Computed values

| Formula | Space group | Theory | Remark | Pugh's ratio B/G | Longitudinal elastic wave velocity (vl) [km s⁻¹] | Transverse sound velocity [km s⁻¹] | Mean sound velocity vm [km s⁻¹] | TD [K] | Minimum lattice thermal conductivity [W/m·K] |
|---|---|---|---|---|---|---|---|---|---|
| Sn4PdIr3 | P2/m, monoclinic | r2SCAN | metallic, and in good metals electrons carry most of the heat | 2.85 | 4.30 | 2.10 | 2.36 | 261 | 0.65 |